Simulation summary

Q: What does r2SCAN give for the (V(Si) + As(Si)) complex in alpha-quartz SiO2 (P3_221) (charge -3) (remark: such values missed their lab check; an unsure alignment)?
A: The initial-state ΔBE(O 1s) vs. defect-free crystal (single atom at r = 1.1 Å from defect center) is -2.49 eV, the initial-state ΔBE(O 1s) vs. defect-free crystal (single atom at r = 1.9 Å from defect center) is -2.41 eV, the initial-state ΔBE(O 1s) vs. defect-free crystal (single atom at r = 2.4 Å from defect center) is -3.77 eV, the initial-state ΔBE(O 1s) vs. defect-free crystal (single atom at r = 2.8 Å from defect center) is -2.68 eV, the initial-state ΔBE(O 1s) vs. defect-free crystal (single atom at r = 2.9 Å from defect center) is -2.12 eV and the initial-state ΔBE(O 1s) vs. defect-free crystal (single atom at r = 3.0 Å from defect center) is -5.55 eV.

Q: What does r2SCAN give for a Pt(Al) center in α-Al2O3 (charge -3) (remark: such values missed their lab check)?
A: The O 1s binding energy shift from the defect-free crystal in the initial-state approximation, for one atom 2.0 Å from the defect centre (lower value of 2 site types at this distance) is -1.47 eV, the O 1s BE shift vs. defect-free bulk in the initial-state approximation (single atom 2.0 Å from the defect centre, higher-valued of 2 environments at this distance) is -1.36 eV, the initial-state ΔBE(O 1s) vs. defect-free crystal (single atom at r = 2.4 Å from defect center) is -2.16 eV, the O 1s binding energy shift from the defect-free crystal in the initial-state approximation, for one atom 2.7 Å from the defect centre (lower value of 2 site types at this distance) is -2.17 eV, the O 1s BE shift vs. defect-free bulk in the initial-state approximation (single atom 2.7 Å from the defect centre, higher-valued of 2 environments at this distance) is -1.43 eV and the initial-state ΔBE(O 1s) vs. defect-free crystal (single atom at r = 2.8 Å from defect center) is -1.26 eV.

Task: estimate the r2SCAN result for the (H(i) + F(O)) complex in monoclinic HfO2 (P2_1/c) (charge -2, on the O site with 4 Hf at 2.14 to 2.25 Å) (remark: such values missed their lab check).
Answer: O 1s BE shift vs. defect-free bulk in the initial-state approximation (single atom 3.3 Å from the defect centre, higher-valued of 2 environments at this distance) -0.32 eV, initial-state ΔBE(O 1s) vs. defect-free crystal (single atom at r = 3.4 Å from defect center) -0.64 eV and initial-state ΔBE(O 1s) vs. defect-free crystal (single atom at r = 3.6 Å from defect center) -0.48 eV